YSn2N3 (yttrium tin nitride) (No. 139) by PET-OMAD-S (machine-learned potential) → lowest optical phonon at the zone centre (negative if imaginary) 77.68 cm⁻¹
Hg4SSeTe2 (No. 82) by Stillinger-Weber (force field) → lowest optical phonon at the zone centre (negative if imaginary) 55.24 cm⁻¹
Sc5HfMn4 (P4/mmm) by DFT-PBEsol → lowest optical phonon at the zone centre (negative if imaginary) 50.91 cm⁻¹
Cr6GaP (Pm-3) by HSEsol → lowest optical phonon at the zone centre (negative if imaginary) 189.8 cm⁻¹
In2Ga2Al3P7 (indium gallium aluminum phosphide) (No. 160) by PET-MAD-S 1.6 (machine-learned potential) → lowest optical phonon at the zone centre (negative if imaginary) 39.60 cm⁻¹
ScHf2As (scandium hafnium arsenide) (No. 63) by MACE-MPA-0 (machine-learned potential) → lowest optical phonon at the zone centre (negative if imaginary) 59.96 cm⁻¹
Pb6SiSe8 (No. 216) by MACE-MPA-0 (machine-learned potential) → lowest optical phonon at the zone centre (negative if imaginary) -26.16 cm⁻¹
intermetallic K2CdPb (No. 63) by SG4 → lowest optical phonon at the zone centre (negative if imaginary) 38.85 cm⁻¹
perovskite-type Mn4C by DFT-PBEsol (remark: doubtful) → lowest optical phonon at the zone centre (negative if imaginary) 167.9 cm⁻¹
MoCoSi (F-43m) by SevenNet-l3i5 (machine-learned potential) → lowest optical phonon at the zone centre (negative if imaginary) 238.8 cm⁻¹
SrAlGeH (No. 156) by DFT (r2SCAN) → lowest optical phonon at the zone centre (negative if imaginary) 121.1 cm⁻¹
intermetallic Nb3W2Mo3 (No. 71) by PET-OMat-S (machine-learned potential) → lowest optical phonon at the zone centre (negative if imaginary) 92.99 cm⁻¹